Simulation summary

At the PBE level, ZnO [P42/mmc] (remark: doubtful) shows a DOS within ~0.2 eV of EF of 0.035 states/eV per atom. At the LDA level, MnPb [P2_13, no. 198] (remark: not the ground state) shows a DOS within ~0.2 eV of EF of 0.790 states/eV per atom, a spin polarization ratio near the Fermi energy of -45.49 % and a maximum site-projected spin moment of 4.082 μB. At the PBEsol level, double hexagonal close-packed magnesium shows a DOS within ~0.2 eV of EF of 0.431 states/eV per atom. According to RPBE, HfMnO6Sr2 [P4/mmm, no. 123] (biaxial ε∥ = +1.2%, (001) plane) (remark: not the ground state; doubtful) has a DOS within ~0.2 eV of EF of 0.178 states/eV per atom and a spin polarization ratio near the Fermi energy of 77.80 %. At the r2SCAN level, PbSi3Sn4 [Pmm2, no. 25] (same cell size and shape as Sn4GeSi3) shows a DOS within ~0.2 eV of EF of 0.070 states/eV per atom. According to PBEsol, ordered In0.75Al0.25 [P4/mmm, no. 123] has a DOS within ~0.2 eV of EF of 0.475 states/eV per atom and a Fermi-surface average of vF of 10.26 10⁵ m/s. According to PBE, AlInAs2 [P4/mmm] has a DOS within ~0.2 eV of EF of 0.382 states/eV per atom and a Fermi-surface average of vF of 8.661 10⁵ m/s. According to LDA, Hf5CN4 [R-3m] (-2.4% biaxial strain in the (0001) plane, other dimensions held) has a DOS within ~0.2 eV of EF of 0.272 states/eV per atom. According to PBEsol, DyNbS4 [I-4m2, no. 119] has a DOS within ~0.2 eV of EF of 1.695 states/eV per atom, a spin polarization ratio near the Fermi energy of -94.55 % and a maximum site-projected spin moment of 4.785 μB. At the LDA level, IrMn3Mo3Pt [Pm, no. 6] (biaxial ε∥ = +1.5%, (001) plane) shows a DOS within ~0.2 eV of EF of 1.165 states/eV per atom, an energy relative to the unstrained structure of 8.973 meV per atom and an average in-plane stress (tensile positive) of 7.291 GPa. According to LDA, YNi2Si2 [I4/mmm] has a DOS within ~0.2 eV of EF of 0.606 states/eV per atom. At the r2SCAN level, BeGaPt2 [Fm-3m, no. 225] shows a DOS within ~0.2 eV of EF of 0.429 states/eV per atom and a Fermi-surface average of vF of 7.767 10⁵ m/s.